Relaxed structures from a DFT study of O2 adsorbed on Rh(211) precovered with 1.7 (Cp) per nm²

They can include metastable forms and reference structures, such as a clean host or a free molecule. Learned potentials proposed many of the starting structures, and made any amorphous part.

A slab (C15H15O2Rh120), relaxed in rev-vdW-DF2 with the first 60 atoms held:
152
Lattice="13.4753 0 0 -2.6951 13.2031 0 0 0 25" pbc="T T F"
Rh 6.738 0 6
Rh -0.27 1.32 6
Rh 6.199 2.641 6
Rh -0.808 3.961 6
Rh 5.66 5.281 6
Rh -1.347 6.601 6
Rh 5.121 7.922 6
Rh -1.887 9.242 6
Rh 4.582 10.562 6
Rh -2.426 11.883 6
Rh 2.156 0.44 6.778
Rh 8.624 1.76 6.778
Rh 1.617 3.081 6.778
Rh 8.085 4.401 6.778
Rh 1.078 5.721 6.778
Rh 7.546 7.042 6.778
Rh 0.539 8.362 6.778
Rh 7.007 9.682 6.778
Rh 0 11.002 6.778
Rh 6.468 12.323 6.778
Rh 11.05 0.88 7.556
Rh 4.043 2.2 7.556
Rh 10.511 3.521 7.556
Rh 3.504 4.841 7.556
Rh 9.972 6.161 7.556
Rh 2.965 7.482 7.556
Rh 9.433 8.802 7.556
Rh 2.426 10.122 7.556
Rh 8.894 11.443 7.556
Rh 1.887 12.763 7.556
Rh 0 0 8.334
Rh 6.468 1.32 8.334
Rh -0.539 2.641 8.334
Rh 5.929 3.961 8.334
Rh -1.078 5.281 8.334
Rh 5.39 6.601 8.334
Rh -1.617 7.922 8.334
Rh 4.851 9.242 8.334
Rh -2.156 10.562 8.334
Rh 4.312 11.883 8.334
Rh 8.894 0.44 9.112
Rh 1.887 1.76 9.112
Rh 8.355 3.081 9.112
Rh 1.347 4.401 9.112
Rh 7.816 5.721 9.112
Rh 0.808 7.042 9.112
Rh 7.277 8.362 9.112
Rh 0.27 9.682 9.112
Rh 6.738 11.002 9.112
Rh -0.269 12.323 9.112
Rh 4.312 0.88 9.89
Rh 10.78 2.2 9.89
Rh 3.773 3.521 9.89
Rh 10.241 4.841 9.89
Rh 3.234 6.161 9.89
Rh 9.702 7.482 9.89
Rh 2.695 8.802 9.89
Rh 9.163 10.122 9.89
Rh 2.156 11.443 9.89
Rh 8.624 12.763 9.89
Rh 13.196 1.317 10.646
Rh 6.184 2.639 10.657
Rh 12.643 3.957 10.658
Rh 5.64 5.28 10.664
Rh 12.107 6.603 10.66
Rh 5.107 7.92 10.661
Rh 11.576 9.242 10.661
Rh 4.568 10.558 10.667
Rh 11.031 11.874 10.669
Rh 4.023 13.198 10.664
Rh 2.127 0.442 11.436
Rh 8.604 1.751 11.396
Rh 1.592 3.052 11.43
Rh 8.062 4.402 11.397
Rh 1.049 5.715 11.4
Rh 7.518 7.049 11.421
Rh 0.522 8.373 11.408
Rh 6.998 9.673 11.418
Rh -0.01 10.999 11.418
Rh 6.456 12.311 11.396
Rh 11.059 0.875 12.159
Rh 4.041 2.195 12.182
Rh 10.506 3.506 12.207
Rh 3.504 4.822 12.192
Rh 9.967 6.174 12.196
Rh 2.968 7.496 12.193
Rh 9.431 8.807 12.191
Rh 2.43 10.128 12.193
Rh 8.898 11.446 12.231
Rh 1.89 12.762 12.218
Rh 13.456 0 13.009
Rh 6.479 1.327 13.035
Rh 12.914 2.637 13.005
Rh 5.92 3.948 13.031
Rh 12.376 5.286 13.029
Rh 5.383 6.602 13.041
Rh 11.852 7.926 13.028
Rh 4.854 9.248 13.029
Rh -2.152 10.554 13.031
Rh 4.318 11.89 13.041
Rh 8.871 0.446 13.695
Rh 8.349 3.07 13.698
Rh 1.304 4.421 13.669
Rh 7.794 5.681 13.677
Rh 0.782 7.012 13.671
Rh 6.724 11.035 13.684
Rh -0.296 12.32 13.67
Rh 7.217 8.35 13.824
Rh 0.209 9.648 13.82
Rh 1.822 1.76 13.893
Rh 4.299 0.894 14.442
Rh 10.186 4.821 14.414
Rh 3.174 6.151 14.395
Rh 10.744 2.202 14.501
Rh 3.71 3.55 14.471
Rh 9.634 7.443 14.474
Rh 2.637 8.758 14.467
Rh 9.102 10.107 14.465
Rh 2.081 11.413 14.473
Rh 8.587 12.789 14.496
C 1.976 1.113 16.025
C 1.485 2.457 15.982
C 7.356 8.383 15.99
C 0.344 9.591 15.978
H 0.434 2.726 16.105
H 1.331 0.246 16.18
O 11.721 0.32 16.228
O 11.444 1.693 16.231
C 3.42 1.144 16.341
C 2.607 3.361 16.309
C 8.429 7.403 16.278
H 6.317 8.166 16.262
C 1.444 8.644 16.271
H -0.689 9.349 16.254
C 7.95 9.709 16.268
C 0.899 10.932 16.251
C 3.779 2.553 16.509
H 7.354 10.579 16.545
H 0.258 11.764 16.534
H 8.218 6.374 16.573
H 1.262 7.608 16.563
C 9.639 8.112 16.58
C 2.631 9.389 16.577
C 9.342 9.544 16.576
C 2.293 10.812 16.571
H 2.45 4.346 16.752
H 3.889 0.377 16.964
H 4.685 2.879 17.019
H 10.517 7.682 17.063
H 3.523 8.99 17.061
H 9.972 10.294 17.056
H 2.904 11.571 17.063

A slab (C15H15O2Rh120), relaxed in rev-vdW-DF2 with the first 60 atoms held:
152
Lattice="13.4753 0 0 -2.6951 13.2031 0 0 0 25" pbc="T T F"
Rh 6.738 0 6
Rh -0.27 1.32 6
Rh 6.199 2.641 6
Rh -0.808 3.961 6
Rh 5.66 5.281 6
Rh -1.347 6.601 6
Rh 5.121 7.922 6
Rh -1.887 9.242 6
Rh 4.582 10.562 6
Rh -2.426 11.883 6
Rh 2.156 0.44 6.778
Rh 8.624 1.76 6.778
Rh 1.617 3.081 6.778
Rh 8.085 4.401 6.778
Rh 1.078 5.721 6.778
Rh 7.546 7.042 6.778
Rh 0.539 8.362 6.778
Rh 7.007 9.682 6.778
Rh 0 11.002 6.778
Rh 6.468 12.323 6.778
Rh 11.05 0.88 7.556
Rh 4.043 2.2 7.556
Rh 10.511 3.521 7.556
Rh 3.504 4.841 7.556
Rh 9.972 6.161 7.556
Rh 2.965 7.482 7.556
Rh 9.433 8.802 7.556
Rh 2.426 10.122 7.556
Rh 8.894 11.443 7.556
Rh 1.887 12.763 7.556
Rh 0 0 8.334
Rh 6.468 1.32 8.334
Rh -0.539 2.641 8.334
Rh 5.929 3.961 8.334
Rh -1.078 5.281 8.334
Rh 5.39 6.601 8.334
Rh -1.617 7.922 8.334
Rh 4.851 9.242 8.334
Rh -2.156 10.562 8.334
Rh 4.312 11.883 8.334
Rh 8.894 0.44 9.112
Rh 1.887 1.76 9.112
Rh 8.355 3.081 9.112
Rh 1.347 4.401 9.112
Rh 7.816 5.721 9.112
Rh 0.808 7.042 9.112
Rh 7.277 8.362 9.112
Rh 0.27 9.682 9.112
Rh 6.738 11.002 9.112
Rh -0.269 12.323 9.112
Rh 4.312 0.88 9.89
Rh 10.78 2.2 9.89
Rh 3.773 3.521 9.89
Rh 10.241 4.841 9.89
Rh 3.234 6.161 9.89
Rh 9.702 7.482 9.89
Rh 2.695 8.802 9.89
Rh 9.163 10.122 9.89
Rh 2.156 11.443 9.89
Rh 8.624 12.763 9.89
Rh 13.192 1.323 10.649
Rh 11.038 11.877 10.642
Rh 6.178 2.642 10.664
Rh 12.648 3.961 10.663
Rh 5.649 5.279 10.659
Rh 12.112 6.595 10.663
Rh 5.102 7.917 10.68
Rh 11.568 9.235 10.652
Rh 4.564 10.558 10.689
Rh 4.021 13.198 10.668
Rh 2.12 0.442 11.4
Rh 8.595 1.76 11.396
Rh 1.585 3.089 11.422
Rh 8.07 4.405 11.412
Rh 1.069 5.707 11.414
Rh 7.532 7.028 11.406
Rh 0.525 8.344 11.394
Rh 6.97 9.671 11.406
Rh -0.028 10.996 11.396
Rh 6.432 12.315 11.403
Rh 11.049 0.882 12.147
Rh 4.037 2.219 12.193
Rh 10.511 3.515 12.223
Rh 3.507 4.839 12.19
Rh 9.971 6.15 12.187
Rh 2.985 7.467 12.209
Rh 9.431 8.791 12.19
Rh 2.432 10.116 12.169
Rh 8.875 11.455 12.195
Rh 1.892 12.772 12.18
Rh 6.465 1.333 13.032
Rh 12.92 2.639 13.023
Rh 5.928 3.97 13.037
Rh 12.392 5.277 13.024
Rh 5.401 6.591 13.027
Rh 11.848 7.915 13.021
Rh 11.301 10.565 13.021
Rh 10.744 13.198 13.009
Rh 4.841 9.221 13.245
Rh 4.303 11.912 13.246
Rh 8.901 0.472 13.682
Rh 1.86 1.722 13.675
Rh 8.346 3.062 13.681
Rh 0.751 7.046 13.683
Rh 7.288 8.362 13.67
Rh 0.189 9.678 13.688
Rh 6.736 11.01 13.721
Rh -0.328 12.319 13.693
Rh 1.28 4.384 13.826
Rh 7.76 5.705 13.838
Rh 4.236 0.849 14.402
Rh 2.533 8.815 14.421
Rh 9.149 10.123 14.408
Rh 2.011 11.406 14.419
Rh 10.764 2.172 14.5
Rh 3.699 3.477 14.469
Rh 10.187 4.824 14.458
Rh 3.156 6.145 14.466
Rh 9.65 7.48 14.469
Rh 8.629 12.763 14.499
C 5.026 9.458 15.471
C 5.684 10.793 15.489
C 4.567 11.776 15.474
H 5.583 8.577 15.811
H 4.751 12.801 15.817
C 1.416 4.403 15.989
C 7.929 5.735 16.003
C 3.642 9.632 15.972
C 3.354 11.088 15.972
H 6.495 10.959 16.223
O 11.516 0.254 16.293
O 11.223 1.618 16.293
C 2.485 3.419 16.273
H 0.379 4.186 16.267
C 8.994 4.743 16.275
H 6.892 5.528 16.291
C 2.016 5.727 16.267
C 8.542 7.055 16.284
H 2.268 2.39 16.563
H 8.785 3.71 16.554
C 3.7 4.121 16.573
C 10.215 5.436 16.571
C 3.41 5.555 16.568
H 1.416 6.592 16.555
C 9.936 6.87 16.574
H 7.957 7.923 16.591
H 3.292 9.012 16.813
H 2.787 11.531 16.805
H 11.092 4.991 17.041
H 10.588 7.608 17.041
H 4.576 3.689 17.058
H 4.048 6.292 17.058

A slab (C15H15O2Rh120), relaxed in rev-vdW-DF2 with the first 60 atoms held:
152
Lattice="13.4753 0 0 -2.6951 13.2031 0 0 0 25" pbc="T T F"
Rh 6.738 0 6
Rh -0.27 1.32 6
Rh 6.199 2.641 6
Rh -0.808 3.961 6
Rh 5.66 5.281 6
Rh -1.347 6.601 6
Rh 5.121 7.922 6
Rh -1.887 9.242 6
Rh 4.582 10.562 6
Rh -2.426 11.883 6
Rh 2.156 0.44 6.778
Rh 8.624 1.76 6.778
Rh 1.617 3.081 6.778
Rh 8.085 4.401 6.778
Rh 1.078 5.721 6.778
Rh 7.546 7.042 6.778
Rh 0.539 8.362 6.778
Rh 7.007 9.682 6.778
Rh 0 11.002 6.778
Rh 6.468 12.323 6.778
Rh 11.05 0.88 7.556
Rh 4.043 2.2 7.556
Rh 10.511 3.521 7.556
Rh 3.504 4.841 7.556
Rh 9.972 6.161 7.556
Rh 2.965 7.482 7.556
Rh 9.433 8.802 7.556
Rh 2.426 10.122 7.556
Rh 8.894 11.443 7.556
Rh 1.887 12.763 7.556
Rh 0 0 8.334
Rh 6.468 1.32 8.334
Rh -0.539 2.641 8.334
Rh 5.929 3.961 8.334
Rh -1.078 5.281 8.334
Rh 5.39 6.601 8.334
Rh -1.617 7.922 8.334
Rh 4.851 9.242 8.334
Rh -2.156 10.562 8.334
Rh 4.312 11.883 8.334
Rh 8.894 0.44 9.112
Rh 1.887 1.76 9.112
Rh 8.355 3.081 9.112
Rh 1.347 4.401 9.112
Rh 7.816 5.721 9.112
Rh 0.808 7.042 9.112
Rh 7.277 8.362 9.112
Rh 0.27 9.682 9.112
Rh 6.738 11.002 9.112
Rh -0.269 12.323 9.112
Rh 4.312 0.88 9.89
Rh 10.78 2.2 9.89
Rh 3.773 3.521 9.89
Rh 10.241 4.841 9.89
Rh 3.234 6.161 9.89
Rh 9.702 7.482 9.89
Rh 2.695 8.802 9.89
Rh 9.163 10.122 9.89
Rh 2.156 11.443 9.89
Rh 8.624 12.763 9.89
Rh 11.035 11.883 10.648
Rh 6.718 0.001 10.666
Rh 13.186 1.323 10.663
Rh 6.188 2.64 10.663
Rh 12.654 3.958 10.669
Rh 5.645 5.274 10.668
Rh 12.112 6.595 10.658
Rh 5.107 7.921 10.655
Rh 11.567 9.229 10.658
Rh 4.56 10.559 10.659
Rh 2.125 0.449 11.416
Rh 8.612 1.765 11.418
Rh 1.609 3.077 11.419
Rh 8.074 4.385 11.414
Rh 1.061 5.724 11.427
Rh 7.526 7.031 11.4
Rh 0.518 8.331 11.428
Rh 6.987 9.682 11.393
Rh -0.034 10.995 11.402
Rh 6.442 12.327 11.402
Rh 11.052 0.879 12.228
Rh 4.045 2.203 12.192
Rh 10.515 3.516 12.196
Rh 3.509 4.842 12.22
Rh 9.975 6.148 12.198
Rh 2.965 7.478 12.183
Rh 9.423 8.815 12.208
Rh 2.425 10.105 12.192
Rh 8.896 11.449 12.156
Rh 1.887 12.773 12.192
Rh 6.468 1.33 13.028
Rh -0.537 2.641 13.031
Rh 5.928 3.963 13.04
Rh 12.389 5.281 13.025
Rh 5.385 6.609 13.023
Rh 11.845 7.915 13.024
Rh 4.862 9.236 13.038
Rh 11.289 10.559 13.015
Rh 4.315 11.88 13.038
Rh 10.76 13.2 13.019
Rh 8.887 0.408 13.684
Rh 1.322 4.398 13.667
Rh 7.783 5.749 13.679
Rh 7.268 8.372 13.698
Rh 0.229 9.705 13.667
Rh 6.718 10.989 13.691
Rh -0.293 12.291 13.671
Rh 1.826 1.722 13.818
Rh 8.294 3.07 13.827
Rh 0.746 7.043 13.896
Rh 3.224 6.175 14.444
Rh 9.643 7.477 14.416
Rh 2.101 11.434 14.394
Rh 4.253 0.835 14.468
Rh 10.718 2.187 14.464
Rh 3.693 3.488 14.476
Rh 10.165 4.851 14.479
Rh 2.642 8.835 14.466
Rh 9.134 10.108 14.506
Rh 8.588 12.724 14.496
C 1.954 1.654 15.977
C 8.438 3.087 15.992
C 0.921 6.398 16.033
C 0.43 7.741 15.986
H -0.617 8.024 16.103
H 0.923 1.397 16.248
C 2.499 2.998 16.25
H 0.287 5.522 16.182
C 3.06 0.715 16.271
C 9.51 2.104 16.271
H 7.399 2.872 16.267
C 9.034 4.412 16.281
C 2.364 6.429 16.349
C 1.552 8.646 16.31
O 9.458 10.838 16.265
O 9.175 12.202 16.259
H 1.853 3.829 16.529
C 2.724 7.838 16.511
H 9.307 1.069 16.55
C 4.242 1.468 16.579
C 10.721 2.808 16.578
C 3.894 2.889 16.574
C 10.426 4.24 16.583
H 8.433 5.273 16.574
H 0.188 12.883 16.564
H 1.394 9.632 16.752
H 2.833 5.661 16.972
H 3.631 8.168 17.015
H 5.136 1.072 17.063
H 11.598 2.371 17.057
H 4.492 3.651 17.075
H 11.059 4.981 17.074

A slab (C15H15O2Rh120), relaxed in rev-vdW-DF2 with the first 60 atoms held:
152
Lattice="13.4753 0 0 -2.6951 13.2031 0 0 0 25" pbc="T T F"
Rh 6.738 0 6
Rh -0.27 1.32 6
Rh 6.199 2.641 6
Rh -0.808 3.961 6
Rh 5.66 5.281 6
Rh -1.347 6.601 6
Rh 5.121 7.922 6
Rh -1.887 9.242 6
Rh 4.582 10.562 6
Rh -2.426 11.883 6
Rh 2.156 0.44 6.778
Rh 8.624 1.76 6.778
Rh 1.617 3.081 6.778
Rh 8.085 4.401 6.778
Rh 1.078 5.721 6.778
Rh 7.546 7.042 6.778
Rh 0.539 8.362 6.778
Rh 7.007 9.682 6.778
Rh 0 11.002 6.778
Rh 6.468 12.323 6.778
Rh 11.05 0.88 7.556
Rh 4.043 2.2 7.556
Rh 10.511 3.521 7.556
Rh 3.504 4.841 7.556
Rh 9.972 6.161 7.556
Rh 2.965 7.482 7.556
Rh 9.433 8.802 7.556
Rh 2.426 10.122 7.556
Rh 8.894 11.443 7.556
Rh 1.887 12.763 7.556
Rh 0 0 8.334
Rh 6.468 1.32 8.334
Rh -0.539 2.641 8.334
Rh 5.929 3.961 8.334
Rh -1.078 5.281 8.334
Rh 5.39 6.601 8.334
Rh -1.617 7.922 8.334
Rh 4.851 9.242 8.334
Rh -2.156 10.562 8.334
Rh 4.312 11.883 8.334
Rh 8.894 0.44 9.112
Rh 1.887 1.76 9.112
Rh 8.355 3.081 9.112
Rh 1.347 4.401 9.112
Rh 7.816 5.721 9.112
Rh 0.808 7.042 9.112
Rh 7.277 8.362 9.112
Rh 0.27 9.682 9.112
Rh 6.738 11.002 9.112
Rh -0.269 12.323 9.112
Rh 4.312 0.88 9.89
Rh 10.78 2.2 9.89
Rh 3.773 3.521 9.89
Rh 10.241 4.841 9.89
Rh 3.234 6.161 9.89
Rh 9.702 7.482 9.89
Rh 2.695 8.802 9.89
Rh 9.163 10.122 9.89
Rh 2.156 11.443 9.89
Rh 8.624 12.763 9.89
Rh 6.195 2.635 10.649
Rh 13.195 1.319 10.655
Rh 12.648 3.954 10.659
Rh 5.639 5.283 10.654
Rh 12.11 6.602 10.66
Rh 5.104 7.922 10.66
Rh 11.579 9.242 10.662
Rh 4.569 10.562 10.668
Rh 11.035 11.878 10.671
Rh 4.03 13.196 10.659
Rh 2.133 0.442 11.433
Rh 8.607 1.73 11.431
Rh 1.599 3.059 11.424
Rh 8.056 4.396 11.401
Rh 1.052 5.717 11.394
Rh 7.518 7.052 11.414
Rh 0.526 8.373 11.412
Rh 6.997 9.678 11.418
Rh -0.008 10.998 11.409
Rh 6.454 12.325 11.427
Rh 11.047 0.876 12.182
Rh 4.061 2.196 12.155
Rh 10.511 3.506 12.192
Rh 3.501 4.826 12.195
Rh 9.974 6.174 12.192
Rh 2.964 7.499 12.201
Rh 9.436 8.806 12.191
Rh 2.43 10.131 12.196
Rh 8.897 11.439 12.219
Rh 1.889 12.769 12.218
Rh 6.461 1.319 13.014
Rh 12.924 2.64 13.027
Rh 5.91 3.963 13.017
Rh 12.387 5.284 13.03
Rh 5.375 6.604 13.037
Rh -1.611 7.929 13.029
Rh 4.851 9.245 13.031
Rh -2.155 10.555 13.036
Rh 4.307 11.887 13.026
Rh 10.765 13.202 13.025
Rh 8.316 3.104 13.669
Rh 1.317 4.411 13.686
Rh 7.791 5.693 13.672
Rh 0.795 7.01 13.679
Rh 6.711 11.001 13.668
Rh -0.299 12.324 13.672
Rh 1.812 1.757 13.787
Rh 7.217 8.329 13.82
Rh 0.219 9.667 13.825
Rh 8.832 0.446 13.903
Rh 4.276 0.9 14.447
Rh 10.185 4.833 14.396
Rh 3.186 6.121 14.41
Rh 8.613 12.775 14.445
Rh 10.729 2.235 14.469
Rh 3.726 3.518 14.457
Rh 9.647 7.441 14.465
Rh 2.636 8.768 14.479
Rh 9.088 10.093 14.476
Rh 2.095 11.449 14.465
O 2.011 1.743 15.759
O 3.436 2.082 15.915
C 8.523 1.156 15.992
C 7.359 8.273 15.98
C 0.343 9.709 15.985
C 6.312 13.012 16.037
H 7.477 1.444 16.109
H 5.672 12.141 16.19
C 9.65 2.054 16.317
C 8.461 7.326 16.27
H 6.328 8.025 16.255
C 1.422 8.738 16.28
H -0.695 9.488 16.259
C 7.913 9.613 16.255
C 0.924 11.043 16.261
C 7.756 13.036 16.352
C 10.818 1.241 16.515
H 7.273 10.446 16.539
H 0.317 11.908 16.533
H 8.28 6.291 16.563
H 1.218 7.71 16.581
C 9.649 8.072 16.576
C 2.625 9.458 16.582
C 9.308 9.495 16.573
C 2.316 10.887 16.576
H 9.499 3.041 16.759
H 11.733 1.565 17.009
H 8.221 12.267 16.976
H 10.541 7.67 17.056
H 3.505 9.04 17.071
H 9.915 10.255 17.069
H 2.937 11.639 17.066

A slab (C15H15Rh120), relaxed in rev-vdW-DF2 with the first 60 atoms held:
150
Lattice="13.4753 0 0 -2.6951 13.2031 0 0 0 25" pbc="T T F"
Rh 6.738 0 6
Rh -0.27 1.32 6
Rh 6.199 2.641 6
Rh -0.808 3.961 6
Rh 5.66 5.281 6
Rh -1.347 6.601 6
Rh 5.121 7.922 6
Rh -1.887 9.242 6
Rh 4.582 10.562 6
Rh -2.426 11.883 6
Rh 2.156 0.44 6.778
Rh 8.624 1.76 6.778
Rh 1.617 3.081 6.778
Rh 8.085 4.401 6.778
Rh 1.078 5.721 6.778
Rh 7.546 7.042 6.778
Rh 0.539 8.362 6.778
Rh 7.007 9.682 6.778
Rh 0 11.002 6.778
Rh 6.468 12.323 6.778
Rh 11.05 0.88 7.556
Rh 4.043 2.2 7.556
Rh 10.511 3.521 7.556
Rh 3.504 4.841 7.556
Rh 9.972 6.161 7.556
Rh 2.965 7.482 7.556
Rh 9.433 8.802 7.556
Rh 2.426 10.122 7.556
Rh 8.894 11.443 7.556
Rh 1.887 12.763 7.556
Rh 0 0 8.334
Rh 6.468 1.32 8.334
Rh -0.539 2.641 8.334
Rh 5.929 3.961 8.334
Rh -1.078 5.281 8.334
Rh 5.39 6.601 8.334
Rh -1.617 7.922 8.334
Rh 4.851 9.242 8.334
Rh -2.156 10.562 8.334
Rh 4.312 11.883 8.334
Rh 8.894 0.44 9.112
Rh 1.887 1.76 9.112
Rh 8.355 3.081 9.112
Rh 1.347 4.401 9.112
Rh 7.816 5.721 9.112
Rh 0.808 7.042 9.112
Rh 7.277 8.362 9.112
Rh 0.27 9.682 9.112
Rh 6.738 11.002 9.112
Rh -0.269 12.323 9.112
Rh 4.312 0.88 9.89
Rh 10.78 2.2 9.89
Rh 3.773 3.521 9.89
Rh 10.241 4.841 9.89
Rh 3.234 6.161 9.89
Rh 9.702 7.482 9.89
Rh 2.695 8.802 9.89
Rh 9.163 10.122 9.89
Rh 2.156 11.443 9.89
Rh 8.624 12.763 9.89
Rh 13.192 1.317 10.653
Rh 6.183 2.64 10.654
Rh 12.651 3.954 10.656
Rh 5.638 5.281 10.664
Rh 12.109 6.602 10.661
Rh 5.104 7.919 10.661
Rh 11.578 9.242 10.662
Rh 4.567 10.557 10.666
Rh 11.036 11.879 10.668
Rh 4.022 13.198 10.662
Rh 2.129 0.442 11.434
Rh 8.598 1.753 11.39
Rh 1.596 3.053 11.426
Rh 8.057 4.408 11.394
Rh 1.05 5.716 11.398
Rh 7.516 7.049 11.42
Rh 0.523 8.373 11.407
Rh 6.995 9.666 11.414
Rh -0.01 10.999 11.418
Rh 6.45 12.307 11.39
Rh 11.047 0.869 12.175
Rh 4.041 2.196 12.182
Rh 10.503 3.528 12.175
Rh 3.503 4.823 12.192
Rh 9.966 6.181 12.195
Rh 2.967 7.495 12.194
Rh 9.434 8.802 12.191
Rh 2.429 10.127 12.194
Rh 8.903 11.423 12.202
Rh 1.886 12.761 12.216
Rh 13.458 0 13.03
Rh 6.469 1.323 13.029
Rh 12.919 2.638 13.022
Rh 5.926 3.947 13.034
Rh 12.375 5.285 13.029
Rh 5.385 6.604 13.04
Rh 11.854 7.926 13.029
Rh 4.858 9.252 13.034
Rh -2.153 10.553 13.032
Rh 4.307 11.889 13.038
Rh 8.872 0.447 13.692
Rh 8.336 3.067 13.692
Rh 1.305 4.423 13.666
Rh 7.8 5.683 13.68
Rh 0.782 7.012 13.671
Rh 6.712 11.034 13.679
Rh -0.299 12.318 13.67
Rh 7.226 8.354 13.823
Rh 0.21 9.647 13.82
Rh 1.822 1.762 13.893
Rh 4.3 0.892 14.441
Rh 10.718 2.187 14.41
Rh 10.19 4.792 14.409
Rh 3.174 6.152 14.396
Rh 8.559 12.787 14.413
Rh 3.718 3.554 14.466
Rh 9.641 7.442 14.473
Rh 2.639 8.758 14.467
Rh 9.095 10.133 14.476
Rh 2.078 11.413 14.473
C 1.992 1.124 16.029
C 1.511 2.471 15.986
C 7.353 8.379 15.987
C 0.347 9.588 15.979
H 0.465 2.759 16.101
H 1.349 0.255 16.181
C 3.436 1.145 16.345
C 2.638 3.368 16.312
C 8.417 7.389 16.269
H 6.312 8.169 16.256
C 1.451 8.645 16.272
H -0.685 9.341 16.253
C 7.957 9.699 16.275
C 0.896 10.931 16.252
C 3.805 2.552 16.509
H 0.252 11.762 16.533
H 8.197 6.359 16.553
H 1.274 7.61 16.565
C 9.634 8.085 16.576
C 2.635 9.396 16.577
C 9.348 9.52 16.578
H 7.362 10.565 16.566
C 2.292 10.818 16.571
H 2.488 4.354 16.756
H 3.899 0.374 16.967
H 4.716 2.872 17.012
H 10.506 7.647 17.061
H 3.529 9 17.06
H 9.989 10.256 17.066
H 2.899 11.579 17.062
